{"compound": "Aurivillius-phase SrBi2Ta2O9", "space_group": "Cmc21", "system": "Ta-site Cr (Cr_Ta)", "method": "DFT (r2SCAN)", "Bader charge on Cr for defect charge state q = +1 [e]": 2.27, "Bader charge on Cr for defect charge state q = 0 [e]": 2.21, "Bader charge on Cr for defect charge state q = -1 [e]": 2.09, "Bader charge on Cr for defect charge state q = -2 [e]": 1.91}
{"compound": "monoclinic As2Se3", "space_group": "P21/c", "system": "Cr interstitial (Cr_i)", "method": "r2SCAN+rVV10", "Bader charge on Cr for defect charge state q = +3 [e]": 1.25, "Bader charge on Cr for defect charge state q = +2 [e]": 1.13, "Bader charge on Cr for defect charge state q = -1 [e]": 1.06, "Bader charge on Cr for defect charge state q = -2 [e]": 1.07, "Bader charge on Cr for defect charge state q = -3 [e]": 1.09}